According to r2SCAN+rVV10, NaSnI3 (Cmc21, no. 36) has a calculated bandgap of 2.28 eV.
At the HISS level, HfNb2C2 (C2/m, no. 12) shows a calculated bandgap of 0.00 eV.